Simulation summary

α-manganese molybdate(0 1 0) surface by DFT (r2SCAN) => surface formation energy 0.36 J/m^2
LiPtAl2 (space group Fm-3m), (110) surface by DFT-PBEsol => surface formation energy 1.35 J/m^2